Relaxed structures from a DFT study of these cases:
- an O vacancy with added 2 H near the interface of monoclinic HfO2(001) on amorphous SiO2
- an O vacancy near the interface of monoclinic HfO2(001) on amorphous SiO2

They can include metastable forms and reference structures, such as a clean host or a free molecule. Learned potentials proposed many of the starting structures, and made any amorphous part.

A periodic cell (H2Hf50O177Si39), relaxed in r2SCAN:
268
Lattice="11.4649 0 0 0.1224 11.5557 0 0 0 26.6217" pbc="T T T"
O 10.487 1.829 0.1
O 0.511 4.083 0.053
O 2.876 8.644 0.08
O 7.928 8.847 0.114
O 3.444 11.324 0.088
O 1.163 6.735 0.196
O 6.14 4.171 0.296
O 2.772 2.3 0.501
O 9.631 5.309 0.529
O 0.586 9.312 0.495
O 7.453 0.251 0.628
Hf 5.675 11.415 0.686
O 5.452 7.02 0.757
Hf 3.541 6.786 0.951
Hf 9.99 9.025 0.97
Hf 0.774 2.241 1.218
Hf 7.746 4.502 1.238
Hf 9.12 0.798 1.404
Hf 4.717 3.199 1.378
Hf 2.4 10.101 1.544
Hf 0.126 5.594 1.582
O 3.604 4.904 1.75
Hf 6.816 7.998 1.682
O 1.188 0.321 1.774
O 8.298 2.695 1.799
O 5.842 9.737 1.886
O 10.627 7.366 2
O 5.467 1.455 2.357
O 10.125 10.698 2.394
O 0.908 3.782 2.54
O 7.742 6.175 2.463
O 3.284 8.364 2.566
O 10.81 1.757 2.736
O 8.608 8.679 2.727
O 6.285 4.032 2.817
O 1.673 6.284 2.821
O 3.847 10.975 2.782
O 3.533 2.858 3.225
O 10.33 5.133 3.235
O 8.145 0.573 3.295
O 1.236 9.742 3.265
O 5.881 7.591 3.5
Hf 0.209 0.012 3.652
Hf 7.137 2.308 3.685
Hf 2.616 4.628 3.698
Hf 9.492 6.983 3.713
Hf 4.828 9.362 3.752
Hf 3.968 1.063 4.03
Hf 1.77 7.945 4.133
Hf 8.662 10.311 4.101
Hf 10.857 3.365 4.153
Hf 6.312 5.698 4.173
O 1.933 0.783 4.421
O 8.848 3.071 4.485
O 4.315 5.4 4.479
O 6.647 10.045 4.452
O 11.226 7.571 4.569
O 5.861 1.323 5.032
O 10.546 10.563 5.05
O 1.309 3.649 5.099
O 8.216 5.94 5.114
O 3.646 8.259 5.168
O 11.144 1.481 5.329
O 6.59 3.788 5.38
O 2.062 6.096 5.42
O 8.949 8.395 5.382
O 4.367 10.733 5.36
O 3.59 2.063 5.902
O 1.362 9.003 5.922
O 8.276 11.284 5.942
O 10.496 4.388 5.967
O 5.955 6.594 6.059
Hf 1.585 1.749 6.288
Hf 8.471 4.068 6.341
Hf 10.851 8.633 6.349
Hf 6.276 10.962 6.303
Hf 3.926 6.373 6.384
Hf 9.901 0.429 6.709
Hf 5.315 2.75 6.715
Hf 0.768 5.088 6.787
Hf 7.701 7.351 6.796
Hf 3.104 9.666 6.763
O 8.932 2.227 7.082
O 4.361 4.538 7.144
O 6.699 9.121 7.097
O 2.165 11.473 7.085
O 11.327 6.885 7.241
O 6.205 1.054 7.652
O 1.65 3.374 7.713
O 10.891 10.285 7.665
O 8.577 5.661 7.765
O 4.003 7.969 7.783
O 0.097 1.306 7.922
O 7.008 3.638 7.984
O 4.785 10.526 7.954
O 2.453 5.944 8.052
O 9.35 8.203 8.053
O 8.852 0.105 8.538
O 1.996 9.302 8.528
O 4.261 2.417 8.552
O 11.177 4.757 8.62
O 6.656 7.038 8.69
Hf 7.902 1.89 8.89
Hf 1.062 11.123 8.89
Hf 3.331 4.223 8.966
Hf 5.668 8.81 8.952
Hf 10.241 6.541 9.099
Hf 4.726 0.598 9.308
Hf 0.137 2.924 9.351
Hf 7.12 5.211 9.436
Hf 9.393 9.846 9.375
Hf 2.489 7.572 9.478
O 7.394 9.55 9.705
O 2.717 0.159 9.759
O 9.622 2.547 9.759
O 5.095 4.888 9.863
O 0.544 7.142 9.96
O 6.603 0.844 10.236
O 2.054 3.126 10.301
O 11.273 10.128 10.255
O 8.958 5.446 10.388
O 4.419 7.75 10.438
O 0.422 1.016 10.486
O 7.33 3.31 10.531
O 5.128 10.217 10.548
O 2.826 5.585 10.635
O 9.714 7.945 10.778
O 4.328 1.559 11.112
O 8.983 10.916 11.148
O 11.289 3.903 11.223
O 2.138 8.926 11.168
Hf 2.296 1.31 11.414
O 6.712 6.097 11.53
Hf 9.205 3.586 11.602
Hf 4.725 5.877 11.642
Hf 7.069 10.436 11.608
Hf 6.21 2.179 11.844
Hf 0.114 8.275 11.782
Hf 3.893 9.418 11.948
Hf 10.736 11.527 11.894
Hf 1.562 4.592 12.04
Hf 8.42 7 12.379
O 7.512 8.724 12.364
O 9.765 1.802 12.543
O 5.049 3.818 12.532
O 1.496 6.895 12.588
O 3.046 11.224 12.662
O 7.194 0.615 12.826
O 2.57 2.882 12.838
O 11.097 9.862 12.828
O 0.799 0.677 12.988
O 7.736 2.9 13.02
O 9.341 4.961 13.042
O 4.049 7.694 13.025
O 5.481 10.466 13.094
O 10.493 7.069 13.232
O 3.31 5.382 13.27
Si 8.483 1.44 13.643
Si 4.023 3.049 13.565
O 0.487 4.783 13.648
Si 2.745 6.866 13.616
O 4.794 1.55 13.665
Si 1.849 11.211 13.815
H 9.212 0.112 13.94
Si 10.575 5.545 13.932
O 1.855 9.588 14.088
Si 5.191 0.019 14.27
O 8.021 6.874 14.356
O 3.853 3.499 15.066
O 2.348 7.33 15.124
O 4.215 10.86 15.217
O 1.831 0.31 15.303
O 8.28 1.868 15.271
O 6.321 0.305 15.358
O 10.366 5.202 15.504
Si 1.678 8.768 15.506
Si 8.149 7.438 15.84
O 0.14 8.695 15.893
O 9.017 8.83 15.872
Si 6.994 1.517 16.192
Si 3.032 11.095 16.273
O 6.013 2.822 16.396
Si 4.614 3.645 16.473
O 6.695 7.738 16.455
O 2.452 9.625 16.65
O 4.726 5.24 16.722
Si 10.314 9.067 16.805
O 8.828 6.46 16.987
Si 10.188 5.588 17.059
O 10.425 10.562 17.442
O 3.342 0.394 17.544
O 0.084 6.394 17.459
O 3.581 3.043 17.554
O 7.207 0.892 17.681
O 4.519 7.8 17.676
Si 6.056 8.357 17.785
O 6.382 9.937 17.782
Si 4.162 6.221 17.892
H 10.207 8.23 17.986
O 2.58 6.067 18.089
O 10.076 4.469 18.263
Si 3.093 1.765 18.386
Si 7.065 11.147 18.629
O 1.525 1.843 18.737
Si 1.131 6.405 18.691
Si 10.129 10.79 19.035
O 4.95 5.713 19.213
O 6.601 7.774 19.215
O 8.52 10.777 19.264
O 10.732 0.603 19.446
O 1.169 7.834 19.43
O 3.999 1.721 19.701
O 0.637 5.294 19.75
Si 10.752 4.399 19.771
O 5.982 11.387 19.809
Si 0.461 1.563 19.932
Si 6.1 6.477 20.045
O 10.794 9.639 19.97
O 11.178 2.937 20.269
O 7.347 5.502 20.314
Si 0.738 8.997 20.445
O 1.93 10.11 20.432
Si 4.879 0.779 20.665
O 9.769 4.944 20.932
O 1.274 0.973 21.218
O 5.902 1.718 21.479
Si 8.297 5.069 21.548
O 5.413 6.83 21.481
Si 2.289 11.208 21.585
O 3.892 11.526 21.564
O 5.198 4.188 21.964
O 0.583 8.486 21.986
O 7.739 3.642 22.144
Si 6.249 3.014 22.355
Si 5.005 5.69 22.555
O 8.264 6.238 22.693
O 1.781 10.568 23.009
O 3.516 5.816 23.105
Si 0.774 9.311 23.372
O 5.979 5.811 23.844
O 6.048 2.479 23.882
O 10.806 9.811 23.914
Si 7.357 6.608 24.001
O 10.125 0.687 24.317
O 7.057 8.164 24.277
O 11.218 2.978 24.415
O 1.69 4.672 24.369
O 8.295 10.375 24.479
O 3.527 1.423 24.58
Si 3.201 5.168 24.564
O 1.334 8.374 24.57
O 10.687 5.497 24.753
Si 9.822 10.742 24.78
Si 4.803 2.427 24.891
O 4.127 3.883 24.933
Si 0.309 4.354 25.064
Si 11.082 1.6 25.198
O 8.121 6.025 25.314
Si 7.264 9.417 25.297
O 1.12 1.06 25.657
O 3.443 6.218 25.711
O 5.943 10.226 25.711
Si 9.667 6.218 25.774
Si 2.752 1.09 25.969
O 10.123 7.729 25.994
Si 1.377 8.214 26.175
O 5.217 1.832 26.363
O 9.979 10.753 26.4

A periodic cell (H2Hf50O177Si39, charge +4), relaxed in r2SCAN:
268
Lattice="11.4649 0 0 0.1224 11.5557 0 0 0 26.6217" pbc="T T T"
O 10.504 1.819 0.12
O 0.526 4.059 0.064
O 2.928 8.614 0.138
O 7.961 8.813 0.091
O 3.465 11.313 0.089
O 1.193 6.714 0.238
O 6.217 4.129 0.303
O 2.825 2.289 0.516
O 9.644 5.315 0.476
O 0.63 9.299 0.544
O 7.488 0.246 0.623
Hf 5.72 11.389 0.634
O 5.496 6.977 0.777
Hf 3.586 6.755 0.983
Hf 10.031 8.998 0.965
Hf 0.813 2.219 1.209
Hf 7.817 4.476 1.243
Hf 4.768 3.168 1.346
Hf 9.16 0.763 1.4
Hf 0.146 5.562 1.564
Hf 2.448 10.095 1.551
Hf 6.86 7.988 1.655
O 1.225 0.302 1.792
O 3.663 4.867 1.778
O 8.359 2.674 1.851
O 5.881 9.722 1.89
O 10.661 7.336 2.017
O 5.517 1.449 2.365
O 10.173 10.679 2.435
O 0.945 3.764 2.546
O 7.786 6.162 2.464
O 3.33 8.348 2.603
O 8.647 8.668 2.731
O 10.854 1.735 2.751
O 6.341 4.016 2.829
O 1.71 6.259 2.817
O 3.889 10.96 2.796
O 3.571 2.825 3.232
O 10.319 5.076 3.211
O 8.163 0.531 3.291
O 1.278 9.721 3.287
O 5.937 7.578 3.505
Hf 0.368 11.536 3.643
Hf 7.18 2.275 3.661
Hf 2.665 4.596 3.661
Hf 9.526 6.953 3.69
Hf 4.881 9.338 3.732
Hf 4.018 1.042 4.009
Hf 10.897 3.335 4.128
Hf 6.361 5.681 4.136
Hf 1.807 7.918 4.106
Hf 8.72 10.294 4.093
O 1.979 0.764 4.426
O 4.359 5.394 4.47
O 6.71 10.022 4.483
O 8.901 2.96 4.575
O 11.259 7.532 4.591
O 5.905 1.297 5.06
O 1.339 3.61 5.104
O 8.251 5.908 5.117
O 10.593 10.523 5.098
O 3.683 8.227 5.172
O 11.179 1.443 5.355
O 6.64 3.767 5.386
O 2.092 6.06 5.408
O 8.986 8.381 5.389
O 4.415 10.7 5.366
O 3.64 2.03 5.923
O 10.534 4.417 5.933
O 1.407 8.97 5.931
O 8.332 11.346 5.959
O 5.995 6.594 6.056
Hf 1.641 1.713 6.243
Hf 8.532 4.043 6.314
Hf 3.972 6.363 6.32
Hf 10.899 8.632 6.319
Hf 6.334 10.964 6.27
Hf 9.961 0.409 6.73
Hf 5.371 2.738 6.684
Hf 0.813 5.054 6.724
Hf 7.728 7.358 6.745
Hf 3.152 9.642 6.718
O 4.394 4.514 7.105
O 6.775 9.143 7.127
O 2.178 11.427 7.074
O 9.146 2.298 7.323
O 11.384 6.861 7.269
O 6.311 1.056 7.712
O 1.678 3.357 7.713
O 8.618 5.675 7.745
O 10.931 10.272 7.719
O 4.048 7.957 7.777
O 0.151 1.277 7.948
O 7.066 3.618 7.966
O 2.479 5.92 8.023
O 4.838 10.533 7.953
O 9.392 8.201 8.069
O 2.027 9.267 8.525
O 8.884 0.068 8.607
O 4.341 2.423 8.563
O 11.124 4.665 8.596
O 6.713 7.066 8.679
Hf 7.926 1.844 8.914
Hf 3.396 4.22 8.897
Hf 5.722 8.829 8.93
Hf 1.141 11.077 8.864
Hf 10.27 6.507 8.992
Hf 4.789 0.585 9.271
Hf 0.23 2.879 9.271
Hf 7.157 5.216 9.323
Hf 2.583 7.526 9.384
Hf 9.406 9.797 9.404
O 2.798 0.231 9.675
O 5.158 4.948 9.768
O 7.409 9.572 9.802
O 0.558 7.042 10.012
O 2.046 3.179 10.242
O 6.648 0.836 10.328
O 9.018 5.386 10.32
O 0.567 1.028 10.431
O 9.63 2.032 10.371
O 4.447 7.781 10.383
O 11.28 10.158 10.373
O 7.39 3.348 10.495
O 2.895 5.591 10.6
O 5.118 10.231 10.589
O 9.726 7.966 10.791
O 4.39 1.59 11.095
O 2.136 8.814 11.083
O 11.263 3.845 11.201
O 8.995 10.864 11.285
Hf 2.411 1.371 11.356
Hf 9.223 3.796 11.543
Hf 4.822 5.937 11.529
O 6.813 6.186 11.467
Hf 10.43 0.434 11.572
Hf 0.205 8.223 11.613
Hf 7.002 10.508 11.66
Hf 6.205 2.244 11.825
Hf 1.555 4.634 11.936
Hf 3.83 9.403 11.942
O 2.557 11.075 12.332
O 5.165 3.979 12.414
Hf 8.389 7.131 12.395
O 7.447 8.833 12.498
O 1.573 6.821 12.575
O 2.618 2.993 12.733
O 4.131 7.597 12.915
O 7.154 0.66 12.976
O 0.779 0.986 12.982
O 7.856 2.995 12.989
O 9.398 5.118 13.043
O 11.389 10.226 12.983
O 5.196 10.688 13.118
O 3.387 5.262 13.232
O 10.58 7.251 13.214
O 9.731 1.272 13.284
Si 4.015 3.433 13.496
O 4.892 1.876 13.558
O 0.475 4.8 13.59
Si 2.861 6.772 13.561
Si 1.441 10.922 13.571
H 0.435 1.559 13.682
H 10.831 10.001 13.746
Si 8.243 1.619 13.787
Si 10.664 5.714 13.893
O 2.089 9.341 13.883
Si 4.885 0.336 14.212
O 7.984 6.923 14.342
O 3.387 0.174 14.793
O 3.819 3.574 15.062
O 2.625 7.181 15.104
O 1.143 11.323 15.151
O 7.99 1.708 15.377
Si 2.002 8.651 15.387
O 5.83 0.352 15.508
O 10.526 5.564 15.514
O 0.468 8.49 15.844
Si 8.059 7.31 15.881
Si 2.552 11.248 16.006
O 9.332 8.342 16.111
Si 6.672 1.468 16.344
O 6.694 7.913 16.422
O 2.767 9.672 16.367
O 5.861 2.868 16.534
Si 4.457 3.696 16.533
O 4.548 5.287 16.794
O 8.452 6.088 16.92
Si 10.718 8.467 16.888
Si 9.966 5.59 17.016
O 2.599 0.573 17.28
O 4.389 7.842 17.531
O 3.374 3.097 17.555
O 10.987 6.899 17.685
O 7.027 0.851 17.782
Si 5.911 8.395 17.751
O 6.2 9.973 17.823
O 2.255 6.295 17.882
Si 3.903 6.326 17.864
O 10.717 9.725 17.85
O 10.149 4.388 18.051
Si 2.873 1.778 18.321
Si 7.001 11.069 18.716
Si 0.931 6.529 18.758
O 1.443 2.054 18.967
O 8.533 10.64 19.091
O 6.408 7.745 19.152
Si 10.143 10.536 19.175
O 10.786 0.402 19.268
O 4.029 1.322 19.308
O 4.526 5.895 19.287
O 0.483 5.25 19.592
O 1.019 7.874 19.571
Si 10.606 4.314 19.656
Si 0.298 1.507 19.967
Si 5.841 6.505 20.035
O 6.075 11.258 20.024
O 10.86 2.832 20.195
O 7.057 5.461 20.186
O 10.64 9.602 20.396
O 1.815 10.124 20.515
Si 4.808 0.714 20.586
O 9.541 4.994 20.632
Si 0.659 8.997 20.675
O 1.051 0.946 21.294
O 5.677 1.868 21.269
Si 8.104 5.072 21.367
O 3.638 0.072 21.532
O 5.308 6.903 21.509
Si 2.179 11.25 21.648
O 7.632 3.633 21.984
O 5.107 4.269 21.982
O 0.669 8.396 22.16
Si 6.132 3.044 22.253
O 8.163 6.243 22.501
Si 4.952 5.761 22.606
O 1.757 10.597 23.088
O 3.48 5.87 23.193
Si 0.818 9.303 23.498
O 6.006 2.402 23.747
O 5.981 5.865 23.847
Si 7.389 6.624 23.895
O 10.833 9.762 24.012
O 7.128 8.181 24.203
O 10.169 0.662 24.331
O 11.173 2.985 24.428
O 1.764 4.512 24.402
O 8.322 10.4 24.504
O 3.527 1.415 24.57
Si 3.232 5.114 24.61
O 10.817 5.541 24.743
O 1.422 8.37 24.652
Si 4.833 2.388 24.842
Si 9.848 10.737 24.82
O 4.226 3.871 24.943
Si 0.347 4.326 25.066
O 8.229 6.028 25.147
Si 11.091 1.604 25.211
Si 7.303 9.394 25.267
O 1.139 1.101 25.697
Si 9.726 6.225 25.715
O 5.97 10.178 25.701
O 3.44 6.14 25.785
Si 2.781 1.088 25.97
O 10.178 7.729 26.007
Si 1.426 8.192 26.241
O 5.267 1.795 26.318
O 10.003 10.753 26.448

A periodic cell (H2Hf50O177Si39, charge +4), relaxed in r2SCAN:
268
Lattice="11.4649 0 0 0.1224 11.5557 0 0 0 26.6217" pbc="T T T"
O 10.497 1.831 0.105
O 0.527 4.066 0.05
O 2.933 8.616 0.124
O 7.964 8.825 0.078
O 3.465 11.32 0.076
O 1.196 6.718 0.234
O 6.213 4.13 0.29
O 2.827 2.299 0.495
O 9.647 5.318 0.471
O 0.634 9.306 0.53
O 7.489 0.264 0.591
Hf 5.724 11.4 0.606
O 5.503 6.99 0.753
Hf 3.596 6.762 0.976
Hf 10.034 9.007 0.952
Hf 0.809 2.229 1.194
Hf 7.813 4.486 1.231
Hf 4.764 3.169 1.32
Hf 9.158 0.774 1.381
Hf 2.453 10.101 1.538
Hf 0.148 5.569 1.555
Hf 6.862 8 1.64
O 1.23 0.312 1.775
O 8.361 2.687 1.839
O 3.678 4.877 1.776
O 5.887 9.738 1.875
O 10.665 7.346 2.006
O 5.516 1.459 2.336
O 10.173 10.692 2.413
O 0.948 3.773 2.534
O 7.788 6.174 2.451
O 3.334 8.358 2.59
O 10.855 1.747 2.733
O 8.65 8.677 2.717
O 6.348 4.027 2.822
O 1.716 6.265 2.811
O 3.889 10.967 2.789
O 3.571 2.832 3.211
O 10.322 5.089 3.203
O 8.156 0.54 3.266
O 1.281 9.731 3.271
O 5.932 7.585 3.484
Hf 0.375 11.55 3.623
Hf 7.188 2.289 3.651
Hf 2.675 4.605 3.651
Hf 9.53 6.965 3.679
Hf 4.889 9.351 3.719
Hf 4.024 1.055 3.994
Hf 10.899 3.348 4.115
Hf 6.365 5.694 4.127
Hf 1.815 7.929 4.093
Hf 8.722 10.307 4.071
O 1.986 0.782 4.409
O 4.365 5.397 4.471
O 6.714 10.024 4.476
O 8.904 2.974 4.564
O 11.268 7.544 4.576
O 5.909 1.312 5.045
O 1.343 3.626 5.092
O 8.255 5.923 5.105
O 10.594 10.539 5.063
O 3.692 8.239 5.159
O 11.187 1.46 5.328
O 6.648 3.784 5.391
O 2.1 6.076 5.406
O 8.994 8.395 5.38
O 4.426 10.713 5.357
O 3.649 2.057 5.906
O 10.541 4.431 5.923
O 1.417 8.989 5.913
O 8.335 11.368 5.926
O 5.999 6.62 6.04
Hf 1.648 1.742 6.221
Hf 8.539 4.062 6.312
Hf 3.978 6.376 6.319
Hf 10.909 8.649 6.3
Hf 6.345 10.979 6.261
Hf 9.963 0.428 6.695
Hf 5.379 2.751 6.683
Hf 0.818 5.071 6.718
Hf 7.733 7.369 6.735
Hf 3.165 9.652 6.702
O 2.202 11.45 7.043
O 4.411 4.536 7.113
O 6.795 9.166 7.131
O 9.154 2.314 7.305
O 11.398 6.884 7.262
O 6.32 1.074 7.706
O 1.688 3.379 7.705
O 8.62 5.694 7.735
O 10.935 10.299 7.66
O 4.05 7.975 7.766
O 0.16 1.303 7.911
O 4.848 10.55 7.949
O 7.085 3.629 7.984
O 2.484 5.94 8.029
O 9.4 8.211 8.067
O 2.036 9.29 8.512
O 8.863 0.077 8.559
O 4.344 2.438 8.559
O 11.131 4.686 8.591
O 6.7 7.077 8.661
Hf 1.164 11.112 8.806
Hf 7.967 1.869 8.921
Hf 3.398 4.238 8.896
Hf 5.708 8.838 8.92
Hf 10.308 6.54 8.999
Hf 4.818 0.607 9.264
Hf 0.223 2.889 9.268
Hf 7.164 5.244 9.321
Hf 2.562 7.552 9.396
Hf 9.369 9.819 9.357
O 2.828 0.249 9.661
O 5.166 4.954 9.778
O 7.397 9.562 9.809
O 0.559 7.096 10.026
O 2.051 3.187 10.244
O 11.234 10.223 10.243
O 6.678 0.861 10.335
O 9.694 2.09 10.307
O 9.025 5.45 10.311
O 0.597 1.016 10.386
O 4.443 7.795 10.38
O 7.403 3.384 10.533
O 2.902 5.602 10.606
O 5.123 10.252 10.6
O 9.746 8.028 10.839
O 4.433 1.614 11.103
O 2.131 8.845 11.097
O 11.294 3.903 11.18
O 8.965 10.938 11.248
Hf 2.438 1.382 11.337
Hf 10.568 0.217 11.535
Hf 9.276 3.826 11.483
Hf 4.839 5.953 11.526
O 6.822 6.218 11.456
Hf 0.209 8.256 11.714
Hf 6.998 10.494 11.657
Hf 6.242 2.238 11.84
Hf 1.584 4.64 11.947
Hf 3.834 9.421 11.953
Hf 8.411 7.146 12.394
O 2.612 11.126 12.368
O 5.237 3.989 12.456
O 7.448 8.841 12.506
O 1.587 6.81 12.598
O 2.665 2.997 12.732
O 11.495 10.231 12.738
O 0.725 1.068 12.886
O 8.149 2.767 12.931
O 4.146 7.607 12.914
O 7.109 0.597 13.036
O 9.378 5.095 13.043
O 3.421 5.269 13.238
O 10.587 7.205 13.231
O 5.162 10.675 13.168
Si 4.055 3.439 13.51
Si 1.376 10.845 13.463
O 9.69 0.772 13.647
H 0.624 1.679 13.626
O 4.941 1.887 13.58
O 0.47 4.762 13.594
Si 2.887 6.78 13.573
Si 8.203 1.465 13.886
Si 10.653 5.671 13.899
O 2.075 9.31 13.855
Si 4.87 0.342 14.243
O 7.974 6.926 14.338
H 10.177 0.417 14.405
O 3.379 0.286 14.85
O 1.087 11.336 15.021
O 3.823 3.578 15.073
O 2.657 7.198 15.115
O 7.945 1.713 15.445
Si 1.996 8.659 15.377
O 5.816 0.341 15.547
O 10.508 5.52 15.518
Si 8.045 7.318 15.876
O 0.48 8.459 15.864
Si 2.457 11.301 15.945
O 9.322 8.339 16.113
O 2.726 9.738 16.325
Si 6.617 1.46 16.411
O 6.684 7.934 16.42
O 5.825 2.864 16.586
Si 4.418 3.688 16.562
O 4.515 5.275 16.835
O 8.428 6.088 16.912
Si 10.71 8.464 16.88
Si 9.939 5.583 17.016
O 2.283 0.645 17.222
O 4.366 7.851 17.517
O 3.335 3.063 17.566
O 10.96 6.89 17.685
Si 5.888 8.407 17.745
O 7 0.854 17.841
O 10.708 9.728 17.839
O 6.173 9.986 17.845
O 2.226 6.297 17.881
Si 3.871 6.341 17.877
O 10.116 4.377 18.049
Si 2.799 1.736 18.298
Si 0.899 6.523 18.756
Si 6.988 11.056 18.756
O 3.999 1.108 19.142
O 1.472 2.085 19.106
O 6.384 7.761 19.147
O 8.528 10.632 19.096
Si 10.14 10.535 19.17
O 10.785 0.403 19.258
O 4.481 5.939 19.312
O 0.451 5.242 19.589
O 0.997 7.869 19.569
Si 10.572 4.307 19.655
Si 0.267 1.505 20.01
Si 5.812 6.535 20.043
O 6.085 11.247 20.083
O 10.811 2.825 20.203
O 7.022 5.481 20.174
O 10.629 9.601 20.392
Si 4.757 0.699 20.518
O 1.796 10.125 20.515
O 9.504 4.992 20.62
Si 0.646 8.993 20.673
O 5.539 1.962 21.115
Si 8.064 5.062 21.349
O 0.966 0.915 21.353
O 3.59 0.115 21.503
O 5.305 6.946 21.523
Si 2.146 11.249 21.657
O 7.573 3.611 21.922
O 5.071 4.32 21.967
Si 6.056 3.053 22.172
O 0.657 8.388 22.156
O 8.138 6.212 22.502
Si 4.934 5.802 22.613
O 1.77 10.574 23.096
O 3.461 5.913 23.199
Si 0.816 9.289 23.496
O 5.934 2.352 23.639
O 5.959 5.883 23.859
Si 7.38 6.619 23.897
O 10.835 9.761 24.006
O 7.143 8.182 24.19
O 10.17 0.665 24.314
O 11.167 2.99 24.414
O 1.758 4.511 24.383
O 3.494 1.409 24.544
O 8.323 10.406 24.487
Si 3.225 5.114 24.596
O 1.417 8.35 24.645
O 10.812 5.546 24.733
Si 4.809 2.373 24.788
Si 9.849 10.741 24.806
O 4.227 3.866 24.887
Si 0.342 4.33 25.053
O 8.223 6.025 25.148
Si 11.085 1.61 25.198
Si 7.308 9.398 25.251
O 1.13 1.105 25.692
Si 9.724 6.228 25.709
O 5.972 10.179 25.681
O 3.438 6.11 25.794
Si 2.772 1.091 25.957
O 10.175 7.732 25.997
Si 1.429 8.193 26.235
O 5.263 1.798 26.266
O 10.004 10.761 26.433
